{"compound": "ScZr2Ni9", "space_group": "P4/mmm", "method": "r2SCAN", "intensity reflection coefficient at 450 nm [%]": 60, "intensity reflection coefficient at 550 nm [%]": 64, "intensity reflection coefficient at 633 nm [%]": 65, "intensity reflection coefficient at 650 nm [%]": 65}
{"compound": "SrCaAg4", "space_group": "Imm2", "method": "r2SCAN", "intensity reflection coefficient at 450 nm [%]": 68, "intensity reflection coefficient at 550 nm [%]": 72, "intensity reflection coefficient at 633 nm [%]": 66, "intensity reflection coefficient at 650 nm [%]": 65}